Computed values

Within rev-vdW-DF2, Hf(MeCp)2Me(OMe) adsorbed on bare Co(0001) (associative (non-dissociative) adsorption at 0.68 nm⁻²) (remark: at best metastable, as a reacted form is lower in r2SCAN+rVV10) is found to have a closest bonding distance of adsorbate C to surface Co of 2.21 Å.